crystal & theory & remark & result \\
\hline
2D heterostructure W0.25Mo0.75S2/MoS2 & HSE06 with r2SCAN's spin-orbit shift & - & calculated bandgap of MoS2 2.07 eV; calculated bandgap of W0.25Mo0.75S2 2.06 eV \\
2D heterostructure MoSi2N4/WTe2 & HSE06 with r2SCAN's spin-orbit shift & - & calculated bandgap of WTe2 1.14 eV; calculated bandgap of MoSi2N4 2.40 eV \\
2D heterostructure antimonene/WSi2N4 & HSE06 with r2SCAN's spin-orbit shift & - & calculated bandgap of WSi2N4 2.73 eV; calculated bandgap of antimonene 1.47 eV \\
2D heterostructure TiNBr/WSSe & HSE06 with r2SCAN's spin-orbit shift & unreliable, as it has next to no gap & calculated bandgap of WSSe 1.90 eV; calculated bandgap of TiNBr 1.60 eV \\
ZrS3 on phosphorene & HSE06 with r2SCAN's spin-orbit shift & - & calculated bandgap of phosphorene 1.55 eV; calculated bandgap of ZrS3 2.01 eV \\
2D heterostructure MgI2/ZrS2 & HSE06 with r2SCAN's spin-orbit shift & - & calculated bandgap of ZrS2 1.98 eV; calculated bandgap of MgI2 4.25 eV \\
2D heterostructure InSe/MoO3 & HSE06 with r2SCAN's spin-orbit shift & unreliable, as it has next to no gap & calculated bandgap of MoO3 3.04 eV; calculated bandgap of InSe 2.39 eV \\
2D heterostructure SbI3/In2Se3-oct & HSE06 with r2SCAN's spin-orbit shift & - & calculated bandgap of In2Se3-oct 1.50 eV; calculated bandgap of SbI3 2.42 eV \\
2D heterostructure MgI2/ZrSe3 & HSE06 with r2SCAN's spin-orbit shift & - & calculated bandgap of ZrSe3 1.22 eV; calculated bandgap of MgI2 4.25 eV \\
2D heterostructure HfSe2/MoSSe & HSE06 with r2SCAN's spin-orbit shift & - & calculated bandgap of MoSSe 1.94 eV; calculated bandgap of HfSe2 1.13 eV \\
MgCl2 on MgPSe3 & HSE06 with r2SCAN's spin-orbit shift & - & calculated bandgap of MgPSe3 3.04 eV; calculated bandgap of MgCl2 7.44 eV \\
2D heterostructure PtSeS/W0.5Mo0.5S2 & HSE06 with r2SCAN's spin-orbit shift & - & calculated bandgap of W0.5Mo0.5S2 2.05 eV; calculated bandgap of PtSeS 2.11 eV \\
2D heterostructure PtSeS/HfS2 & HSE06 with r2SCAN's spin-orbit shift & - & calculated bandgap of HfS2 2.01 eV; calculated bandgap of PtSeS 2.11 eV \\
2D heterostructure PtTe2/MoSi2N4 & HSE06 with r2SCAN's spin-orbit shift & - & calculated bandgap of MoSi2N4 2.40 eV; calculated bandgap of PtTe2 0.646 eV \\
2D heterostructure PtO2/InSe & HSE06 with r2SCAN's spin-orbit shift & - & calculated bandgap of InSe 2.39 eV; calculated bandgap of PtO2 3.43 eV \\
2D heterostructure phosphorene/HfS2 & HSE06 with r2SCAN's spin-orbit shift & - & calculated bandgap of HfS2 2.01 eV; calculated bandgap of phosphorene 1.55 eV \\